When the (001) face of MgScInS$_4$ (P2/c) is calculated with r2SCAN+rVV10, the surface energy per unit area is 0.73 J/m2.

We ran r2SCAN on the (12-32) face of Ba$_4$PtO$_6$ (R-3c) and found that its surface energy per unit area is 0.86 J/m2.

We ran r2SCAN+rVV10 on the (0001) face of Ra$_2$P$_2$S$_6$ (R-3m) and found that its surface energy per unit area is 0.23 J/m2.

When the (010) face of Tm$_2$Pt (Pnma) is calculated with r2SCAN, the surface energy per unit area is 1.24 J/m2.

We ran r2SCAN on the (010) face of BiAs$_2$P$_7$ (P2$_1$/c) and found that its surface energy per unit area is 0.04 J/m2.

When the (001) face of Ni$_5$AlSi (P4/mmm) is calculated with r2SCAN, the surface energy per unit area is 2.33 J/m2.

We ran r2SCAN on the (010) surface of Sc3GeS2 (Immm) and found that its surface energy per unit area is 0.75 J/m2.

When the (100) surface of Sc5Se6S2 (P21) is calculated with r2SCAN+rVV10, the surface energy per unit area is 0.60 J/m2.

We ran r2SCAN on the (110) surface of beta-B2O3 (Cmc21) and found that its surface energy per unit area is 0.63 J/m2. Experiment gives B2O3 (phase not stated) a mean surface energy of 0.096 J/m² (solid).

When the (103) face of La$_3$CTe (Pnma) is calculated with PBEsol, the surface energy per unit area is 0.67 J/m2.

We ran r2SCAN on the (001) surface of MnFe2Co (I4/mmm) and found that its surface energy per unit area is 2.48 J/m2.

We ran r2SCAN+D4 on the (01-11) surface of Ra2N (P-3m1) and found that its surface energy per unit area is 0.26 J/m2.